Simulation summary

K2GeBr6 in Fm-3m; LAK (remark: doubtful: it includes the strain energy of another functional's geometry); energy relative to the P4/mnc phase: 6.97 meV per atom